{"compound": "monoclinic As2CdO8Zr", "space_group": "C2/m", "method": "r2SCAN+rVV10", "electron DOS mass [mₑ]": 0.46, "hole density-of-states effective mass [mₑ]": 6.48, "smallest vertical gap to the next band up among states near the conduction band edge [eV]": 0.74, "m*_e along the lightest axis [mₑ]": 0.43, "largest principal value of the conduction-band effective mass tensor [mₑ]": 0.53, "magnitude of the exchange splitting of the conduction band edge [eV]": 0.00}
{"compound": "orthorhombic BeO3Zn2", "space_group": "Imm2", "method": "r2SCAN+rVV10", "electron DOS mass [mₑ]": 0.31, "hole density-of-states effective mass [mₑ]": 2.32, "m*_e along the lightest axis [mₑ]": 0.31, "largest principal value of the conduction-band effective mass tensor [mₑ]": 0.32, "magnitude of the exchange splitting of the conduction band edge [eV]": 0.00, "minimum energy spacing between the highest and second-highest valence bands near the band edge [eV]": 0.11}
{"compound": "Zn5SeS4", "space_group": "I-4m2", "method": "a calculation of effective masses (r2SCAN on HSE06's structure, without spin-orbit coupling)", "electron DOS mass [mₑ]": 0.18, "hole density-of-states effective mass [mₑ]": 1.85, "direction-averaged hole mass [mₑ]": 0.80, "smallest vertical gap to the next band up among states near the conduction band edge [eV]": 1.23, "m*_e along the lightest axis [mₑ]": 0.19, "largest principal value of the conduction-band effective mass tensor [mₑ]": 0.19}
{"compound": "monoclinic B2Cu2SSe3", "space_group": "C2", "method": "DFT (r2SCAN)", "electron DOS mass [mₑ]": 0.46, "hole density-of-states effective mass [mₑ]": 0.67, "smallest vertical gap to the next band up among states near the conduction band edge [eV]": 0.91, "m*_e along the lightest axis [mₑ]": 0.37, "largest principal value of the conduction-band effective mass tensor [mₑ]": 0.72, "magnitude of the exchange splitting of the conduction band edge [eV]": 0.00}
{"compound": "tetragonal BiGa2S4", "space_group": "P4/nnc", "method": "r2SCAN+rVV10, without spin-orbit coupling, at 300 K", "electron DOS mass [mₑ]": 8.24, "hole density-of-states effective mass [mₑ]": 4.04}
{"compound": "Cu2Al2Te3S", "space_group": "C2", "method": "r2SCAN+rVV10", "electron DOS mass [mₑ]": 0.25, "hole density-of-states effective mass [mₑ]": 0.67, "smallest vertical gap to the next band up among states near the conduction band edge [eV]": 0.66, "m*_e along the lightest axis [mₑ]": 0.24, "largest principal value of the conduction-band effective mass tensor [mₑ]": 0.31, "magnitude of the exchange splitting of the conduction band edge [eV]": 0.00}
{"compound": "SrNdCuS3", "space_group": "Pnma", "method": "DFT (r2SCAN)", "electron DOS mass [mₑ]": 0.73, "hole density-of-states effective mass [mₑ]": 1.94, "smallest vertical gap to the next band up among states near the conduction band edge [eV]": 0.25, "m*_e along the lightest axis [mₑ]": 0.37, "largest principal value of the conduction-band effective mass tensor [mₑ]": 1.05, "magnitude of the exchange splitting of the conduction band edge [eV]": 0.00}
{"compound": "tetragonal AlO4SmSr", "space_group": "I4mm", "method": "r2SCAN+rVV10", "electron DOS mass [mₑ]": 0.55, "hole density-of-states effective mass [mₑ]": 3.38, "smallest vertical gap to the next band up among states near the conduction band edge [eV]": 1.66, "m*_e along the lightest axis [mₑ]": 0.49, "largest principal value of the conduction-band effective mass tensor [mₑ]": 0.71, "magnitude of the exchange splitting of the conduction band edge [eV]": 0.00}
{"compound": "β-aluminum titanate", "method": "r2SCAN+rVV10", "electron DOS mass [mₑ]": 2.90, "hole density-of-states effective mass [mₑ]": 1.30, "smallest vertical gap to the next band up among states near the conduction band edge [eV]": 0.00, "m*_e along the lightest axis [mₑ]": 1.81, "largest principal value of the conduction-band effective mass tensor [mₑ]": 4.21, "magnitude of the exchange splitting of the conduction band edge [eV]": 0.00}
{"compound": "rhombohedral lithium hexafluoroarsenate (LiAsF6)", "space_group": "R-3", "method": "r2SCAN+rVV10", "electron DOS mass [mₑ]": 1.17, "hole density-of-states effective mass [mₑ]": 38.76, "m*_e along the lightest axis [mₑ]": 1.10, "largest principal value of the conduction-band effective mass tensor [mₑ]": 1.27, "magnitude of the exchange splitting of the conduction band edge [eV]": 0.00, "minimum energy spacing between the highest and second-highest valence bands near the band edge [eV]": 0.00}
{"compound": "monoclinic B2S6Sr3", "space_group": "C2/c", "method": "DFT (r2SCAN)", "electron DOS mass [mₑ]": 3.11, "hole density-of-states effective mass [mₑ]": 3.93, "smallest vertical gap to the next band up among states near the conduction band edge [eV]": 0.00, "m*_e along the lightest axis [mₑ]": 1.19, "largest principal value of the conduction-band effective mass tensor [mₑ]": 6.34, "magnitude of the exchange splitting of the conduction band edge [eV]": 0.00}
{"compound": "monoclinic Cu2MgS3SeSi", "space_group": "Cm", "method": "DFT (r2SCAN)", "electron DOS mass [mₑ]": 0.26, "hole density-of-states effective mass [mₑ]": 1.95, "smallest vertical gap to the next band up among states near the conduction band edge [eV]": 0.29, "m*_e along the lightest axis [mₑ]": 0.25, "largest principal value of the conduction-band effective mass tensor [mₑ]": 0.31, "magnitude of the exchange splitting of the conduction band edge [eV]": 0.00}